{"formula": "gas-phase dissociative electron attachment e⁻ + Cl2 → Cl⁻ + Cl", "case": "parent molecule: chlorine", "xc": "r2SCAN-D4//ωB97X-D3(BJ)", "remark": "not checked against measurements", "thermochemical threshold energy at 0 K [eV]": -1.10}
{"formula": "interstitial H near the interface of Si3N4 on Si(001)", "case": "1.6 Å into the Si from interface 2, bonded to 2 Si at charge +1, bonded to 1 Si at charge -1", "xc": "TASK", "remark": "one site in one model; a metastable level in HSE06; the same calculation in HSE06 missed its lab check", "transition level above valence band of Si (0/-1) [eV]": 0.77}
{"formula": "HfI₄ adsorption complex on an amorphous SiO₂ surface carrying Si-CH₃ groups (4.1 groups/nm²)", "case": "coverage 0.69 per nm², reacted: split into HfI3 (on O) and I (on Si), 1 Hf-I bond opened", "xc": "RPBE-D3//r2SCAN+rVV10", "remark": "not checked against measurements; one small patch, and a learned potential made the glass; other products may be lower", "reactive adsorption energy from the gas (negative if exothermic) [eV]": -1.37}
{"formula": "interstitial chlorine in amorphous indium gallium oxide (In:Ga = 1:2)", "case": "charge -1, as a chloride ion, with Cl bonded to Ga at 2.33 Å", "xc": "r2SCAN meta-GGA", "remark": "a learned potential made the glass", "highest harmonic wavenumber of the defect's atoms, with the host held [cm-1]": 279, "Bader charge of that Cl [e]": -0.68}
{"formula": "clean W(110)", "case": "tricarbonyl(cycloheptatriene)molybdenum adsorbed on a full inhibitor layer of aniline (bound by aniline → C6H6N* + ½ H2; 2.0 per nm²), less one molecule per cell,, 1.48 nm² periodic slab model", "xc": "transition-state theory on optB88-vdW//r2SCAN+rVV10", "remark": "not checked against measurements; the adsorbed molecule has taken so much charge that it has all but reacted; with estimated vibrations", "Arrhenius activation energy of molecular desorption (250 °C) [eV]": 5.08, "log10 of the rate constant of molecular desorption in s⁻¹ (150 °C)": -38.9, "log10 of the rate constant of molecular desorption in s⁻¹ (250 °C)": -27.3, "log10 of the rate constant of molecular desorption in s⁻¹ (350 °C)": -19.5}
{"formula": "the reaction CH2CO* → CH2* + CO* on Ni-terminated δ-Ni2Si(100) (axes b < a < c)", "xc": "r2SCAN+rVV10//rev-vdW-DF2", "remark": "the same calculation in rev-vdW-DF2 missed its lab check", "activation barrier from the adsorbed reactant [eV]": 0.17, "energy of the transition state relative to the gas-phase reactant [eV]": -1.48}
{"formula": "Al adatom on a free-standing 1H-MoSe₂ monolayer with two neighbouring V_Se2 column vacancies, top and bottom Se missing in each", "xc": "RPBE on r2SCAN+rVV10 geometries", "remark": "not checked against measurements; a trap on the path costs more to leave; leaving the opening costs more; this method shows no barrier at that structure", "barrier to pass through the sheet from where it lands [eV]": -0.03}
{"formula": "4H-SiC", "sg": "P6₃mc", "case": "C self-interstitial (Cᵢ), 4H polytype, charge 0, Cs symmetry, local vibrational mode: the 2nd highest of 4, an asymmetric Si-C-Si stretch", "xc": "r2SCAN meta-GGA", "remark": "the ground state's spin is unsure", "isotope shift of the harmonic wavenumber (¹³C in place of ¹²C at the defect's C) [cm-1]": -30.9}
{"formula": "CH₃C(CH₃)(O)N(ads) → CH₃C(CH₃)O(ads) + N(ads) on the Cu(111) surface", "xc": "optB88-vdW//rev-vdW-DF2", "remark": "the same calculation in rev-vdW-DF2 missed its lab check; the top lies below the separated reactants or products", "activation barrier from the adsorbed reactant [eV]": 0.69}
{"formula": "rutile TiO₂", "sg": "P4₂/mnm", "case": "titanium–oxygen divacancy (VTi–VO), charge -1, spin 1/2, about C1 symmetry, nucleus: O with 2 Ti at 1.98 to 2.01 Å, with the most spin", "xc": "HSE06 hybrid DFT", "remark": "this charge is never the stable one", "net p spin on the atom (in its PAW sphere) [electrons]": 0.699}
{"formula": "Al₃Nb", "sg": "I4/mmm", "case": "interstitial O (Oᵢ) diffusion", "xc": "PBEsol on rescaled r2SCAN geometries", "remark": "not checked against measurements", "migration barrier for diffusion in three dimensions (without zero-point energy) [eV]": 1.24, "migration barrier for diffusion in three dimensions (with zero-point energy from r2SCAN) [eV]": 1.25}
{"formula": "a-InGaZnO₄ (cooling rate 270 K/ps)", "case": "O atom (bonded to 2 In and 2 Zn; to 2 In and 1 Zn without the defect; 2.42 Å from the defect) at interstitial H (charge -1; as a hydroxyl; nearest metals Zn at 2.4 Å, Zn at 2.4 Å, In at 2.5 Å, Ga at 2.6 Å and In at 2.6 Å)", "xc": "r2SCAN meta-GGA", "remark": "such values missed their lab check; a learned potential made the glass; metals trap two of the electrons, and in HSE06 such forms are almost never as stable as charge +1", "quadrupole coupling C_Q of ¹⁷O [MHz]": 2.45, "field-gradient asymmetry η": 0.88}
{"formula": "a-In–Ga–Zn–O with cation ratio In:Ga:Zn = 2:1:1", "case": "Zn atom (bonded to 4 O; 3.27 Å from the defect) at an O vacancy holding one H (charge -1; as H on metal; the missing O was bonded to 1 In and 2 Ga; nearest metals Ga at 1.9 Å, In at 2.0 Å, Ga at 2.7 Å, Zn at 3.1 Å and Zn at 3.3 Å)", "xc": "r2SCAN meta-GGA", "remark": "not checked against measurements; a learned potential made the glass; it may ionize in a larger cell; metals trap two of the electrons, and in HSE06 such forms are almost never as stable as charge +1; without the cell's charged background, about 0.2 eV higher per unit of positive charge; with the core hole its sign may differ", "initial-state Zn 1s binding-energy shift (relative to its element's mean in the defect-free film) [eV]": 0.13, "initial-state Zn 1s binding-energy shift (relative to the same atom without the defect) [eV]": 0.05}
{"formula": "the reaction W(N(CH3)2)* → W* + N(CH3)2* on Si-terminated tetragonal WSi2(112)", "xc": "harmonic transition-state theory on r2SCAN+rVV10//rev-vdW-DF2", "remark": "the same calculation in rev-vdW-DF2 missed its lab check on barriers; the saddle has no imaginary mode on a rigid slab; the barrier may be too low, as DFT didn't follow the whole path", "log10 of the forward rate constant in s⁻¹ (200 °C)": -3.6, "log10 of the forward rate constant in s⁻¹ (300 °C)": -1.1, "log10 of the forward rate constant in s⁻¹ (400 °C)": 0.8, "log10 of the backward rate constant in s⁻¹ (300 °C, per site at unit coverages)": 5.4}
{"formula": "reaction TaCp(CO)2* → TaCp(CO)* + CO* on Al-terminated Al3Ta(110)", "xc": "harmonic transition-state theory on optB88-vdW//rev-vdW-DF2", "remark": "the same calculation in rev-vdW-DF2 missed its lab check on barriers", "log10 of the forward rate constant in s⁻¹ (200 °C)": 6.7, "log10 of the forward rate constant in s⁻¹ (300 °C)": 7.8, "log10 of the forward rate constant in s⁻¹ (400 °C)": 8.5, "log10 of the backward rate constant in s⁻¹ (300 °C, per site at unit coverages)": 9.3}
{"formula": "product complex of the gas-phase protolysis Cu(Me-amd) + HCOOH → Cu(HCOO) + HMe-amd", "case": "singlet; HMe-amd: N,N'-dimethylacetamidine, Me-amd: N,N'-dimethylacetamidinate", "xc": "ωB97X-D3(BJ)", "H-N distance (bond that the reaction forms) [Å]": 1.03, "H-N Mayer bond order (bond that the reaction forms)": 0.93}